Simulation summary

Compound & Space group & System & Method & Result \\
\hline
chalcopyrite CuInSe2 & I-42d & -1.6% uniaxial strain along [110] & PBEsol & E(ε) − E(0) 1.208 meV/atom; uniaxial stress (tension positive) -1.016 GPa \\
β-Mg$_{2}$Si & - & biaxially strained by +2% in the (111) plane & PBEsol+D3(BJ) & E(ε) − E(0) 7.217 meV/atom; ⟨σ$_{∥}$⟩ (tension positive) 2.682 GPa \\
rhombohedral Na$_{2}$PbHgCl$_{6}$ (sodium lead mercury chloride) & R3, no. 146 & uniaxial [1-100] strain of +0.75% & MACE-MPA-0 (machine-learned potential) & E(ε) − E(0) 0.090 meV/atom; uniaxial stress (tension positive) 0.135 GPa \\
Cd3ZnTe4 & Amm2 & +3% uniaxial strain along [100], other dimensions held & bond-order (force field) & E(ε) − E(0) 5.813 meV/atom; uniaxial stress (tension positive) 1.895 GPa \\
trigonal HfPtS$_{4}$ (hafnium platinum sulfide) & P-3m1, no. 164 & biaxially strained by -1% in the (0001) plane & LDA & E(ε) − E(0) 2.514 meV/atom; ⟨σ$_{∥}$⟩ (tension positive) -2.123 GPa \\
FrRbAg2Te2 & P-3m1 & +1.12% shear strain between [11-20] and [1-100] & PET-MAD-S 1.6 (machine-learned potential) & E(ε) − E(0) 0.182 meV/atom; shear stress 0.153 GPa \\
trigonal Sn$_{2}$As$_{2}$Te$_{5}$ & P-3m1, no. 164 & biaxially strained by -2% in the (0001) plane & rVV10 & E(ε) − E(0) 5.645 meV/atom; ⟨σ$_{∥}$⟩ (tension positive) -1.468 GPa \\
As2 O1 S1 Se1 & P1, no. 1 & -2.4% (010) biaxial strain & r²SCAN+D3(BJ) & E(ε) − E(0) 3.126 meV/atom; ⟨σ$_{∥}$⟩ (tension positive) -1.040 GPa \\
RbKCaH4 & I4mm & +3.6% shear strain between [001] and [100] & r2SCAN & E(ε) − E(0) 0.965 meV/atom; shear stress 0.421 GPa \\
diamond (C) & - & (110) biaxial strain, ε$_{∥}$ = +2.4%, ε$_{⊥}$ = 0 & r2SCAN & E(ε) − E(0) 24.07 meV/atom; ⟨σ$_{∥}$⟩ (tension positive) 27.55 GPa \\
NiZrF6 & Fm-3m & +0.75% biaxial strain in the (001) plane & PET-OMat-S (machine-learned potential) & E(ε) − E(0) 1.206 meV/atom; ⟨σ$_{∥}$⟩ (tension positive) 1.521 GPa \\
rhombohedral NbLi$_{3}$S$_{3}$Te & R3m, no. 160 & biaxially strained by +2% in the (0001) plane & PET-OMat-S (machine-learned potential) & E(ε) − E(0) 1.171 meV/atom; ⟨σ$_{∥}$⟩ (tension positive) 0.306 GPa \\
monoclinic Hg$_{4}$Be$_{2}$TeSe$_{5}$ & Cm, no. 8 & biaxially strained by -4.5% in the (001) plane & PBEsol & E(ε) − E(0) 34.38 meV/atom; ⟨σ$_{∥}$⟩ (tension positive) -4.933 GPa \\
Sr5MgO6 & C2/m & +2% biaxial strain in the (100) plane & PBEsol & E(ε) − E(0) 7.272 meV/atom; ⟨σ$_{∥}$⟩ (tension positive) 3.635 GPa \\
NbRh & P4/mmm & +1.6% biaxial strain in the (100) plane & SevenNet-l3i5 (machine-learned potential) & E(ε) − E(0) 5.446 meV/atom; ⟨σ$_{∥}$⟩ (tension positive) 3.420 GPa \\
Rb2LiIrBr6 & P-3m1 & +2.4% biaxial strain in the (11-20) plane, other dimensions held & PBEsol & E(ε) − E(0) 2.635 meV/atom; ⟨σ$_{∥}$⟩ (tension positive) 0.553 GPa \\
tetragonal Sc$_{2}$InAlN$_{4}$ (scandium indium aluminum nitride) & P4mm, no. 99 & biaxially strained by +0.75% in the (001) plane & r2SCAN & E(ε) − E(0) 1.279 meV/atom; ⟨σ$_{∥}$⟩ (tension positive) 2.686 GPa \\
face-centered cubic Au & - & uniaxial [110] strain of +1% & MACE-MPA-0 (machine-learned potential) & E(ε) − E(0) 0.299 meV/atom; uniaxial stress (tension positive) 0.510 GPa \\
MgBi2O6 & P42/mnm & -0.5% biaxial strain in the (001) plane & AM05 & E(ε) − E(0) 0.522 meV/atom; ⟨σ$_{∥}$⟩ (tension positive) -1.036 GPa \\
tetragonal AlBP$_{2}$ & P-4m2, no. 115 & uniaxial [110] strain of -0.5% & r2SCAN & E(ε) − E(0) 0.184 meV/atom; uniaxial stress (tension positive) -0.698 GPa \\
monoclinic Pb$_{5}$MgSSe$_{5}$ & P2/m, no. 10 & (001) biaxial strain, ε$_{∥}$ = +4.5%, ε$_{⊥}$ = 0 & r2SCAN & E(ε) − E(0) 34.42 meV/atom; ⟨σ$_{∥}$⟩ (tension positive) 3.914 GPa \\
wurtzite SiC & - & biaxially strained by -0.75% in the (11-20) plane & r2SCAN & E(ε) − E(0) 2.179 meV/atom; ⟨σ$_{∥}$⟩ (tension positive) -4.453 GPa \\
monoclinic Cu$_{2}$SiS$_{3}$ & - & +5.4% [010]/[100] shear strain & PBEsol+D3(BJ) & E(ε) − E(0) 5.927 meV/atom; shear stress 2.030 GPa \\
TiF & R-3m & +2% biaxial strain in the (0001) plane, other dimensions held & rVV10 & E(ε) − E(0) 8.186 meV/atom; ⟨σ$_{∥}$⟩ (tension positive) 4.794 GPa \\
orthorhombic BiBa$_{4}$AsO$_{8}$ & Cmmm, no. 65 & uniaxial [100] strain of -0.75% & r²SCAN+D3(BJ)+SOC & E(ε) − E(0) 0.393 meV/atom; uniaxial stress (tension positive) -1.020 GPa \\
rhombohedral CsIF$_{6}$ & R-3, no. 148 & biaxially strained by +1% in the (10-10) plane & PET-MAD-S 1.6 (machine-learned potential) & E(ε) − E(0) 0.374 meV/atom; ⟨σ$_{∥}$⟩ (tension positive) 0.310 GPa \\
wurtzite InP & P6$_{3}$mc, no. 186 & uniaxial [1-100] strain of +0.5% & PBEsol+D3 & E(ε) − E(0) 0.168 meV/atom; uniaxial stress (tension positive) 0.422 GPa \\
TaIrGe & F-43m & +2.4% biaxial strain in the (110) plane, other dimensions held & r2SCAN & E(ε) − E(0) 29.64 meV/atom; ⟨σ$_{∥}$⟩ (tension positive) 10.57 GPa \\
MgTl2SiTe4 & I-42m & +3% uniaxial strain along [100] & AM05 & E(ε) − E(0) 1.878 meV/atom; uniaxial stress (tension positive) 0.636 GPa \\
tetragonal intermetallic RuAl$_{2}$ & I4/mmm, no. 139 & uniaxial [001] strain of +1.5% & N12 & E(ε) − E(0) 1.763 meV/atom; uniaxial stress (tension positive) 2.686 GPa \\
rhombohedral AlInPAs & R3m, no. 160 & biaxially strained by +0.5% in the (0001) plane & N12 & E(ε) − E(0) 0.539 meV/atom; ⟨σ$_{∥}$⟩ (tension positive) 0.779 GPa \\
monoclinic Ca$_{6}$S$_{5}$Se & C2/m, no. 12 & uniaxial [100] strain of -3% & LDA & E(ε) − E(0) 6.247 meV/atom; uniaxial stress (tension positive) -2.960 GPa \\